an optimally tuned hybrid (PBE-based, with a spin-orbit correction) predicts that ZnGeN2 in I-42d has a computed optimally tuned hybrid-functional separation between the lowest direct gap and the fundamental gap of 0.00 eV.

an optimally tuned hybrid (PBE-based, with a spin-orbit correction) predicts that RhO₂H in Pmn2₁, orthorhombic has a computed optimally tuned hybrid-functional separation between the lowest direct gap and the fundamental gap of 0.37 eV.